Computed values

When TlMnTiCl6 in Cc is calculated with r2SCAN+U+rVV10, the EFG Vzz (Ti) is 8.85 ×10²¹ V/m², the Ti quadrupolar asymmetry parameter ηQ is 0.34, the modulus of the titanium nuclear quadrupole coupling e²Qq/h is 52.9 MHz and the maximum titanium nuclear quadrupole resonance (NQR) frequency is 11.2 MHz.
We ran r²SCAN on Aurivillius-phase Ti3Bi2La2O12 and found that its theoretical density is 7.12 g/cc.